Simulation summary

1. C10H14MnN8O2 [P-1]: r2SCAN+rVV10 mean onsite force constant of the manganese atoms 126 N/m, mean onsite force constant of the carbon atoms 899 N/m, mean onsite force constant of the oxygen atoms 432 N/m, mean onsite force constant of the nitrogen atoms 659 N/m, mean onsite force constant of the hydrogen atoms 228 N/m
2. GaSe2 [P1]: r2SCAN+rVV10 mean onsite force constant of the gallium atoms 152 N/m, mean onsite force constant of the selenium atoms 123 N/m